Calculated properties

r²SCAN predicts that Al at the Σ11 (113)[1-10] symmetric tilt grain boundary in bcc Mo (substituting for Mo, 1.01 solute atoms per nm²) has a closest Al-Mo approach of 2.54 Å, a Bader charge on the aluminum solute of 1.25 e and a segregation-induced normal expansion of the grain boundary, relative to the undecorated boundary of -0.01 Å.
r2SCAN+rVV10 predicts that single Al adatom on suspended monolayer 1H (trigonal prismatic) MoS₂ with one Mo site occupied by Re (at the highest point of the minimum-energy path through the sheet) has a d_min(Al–Mo) of 2.59 Å and an energy required to deform the sheet of 6.33 eV.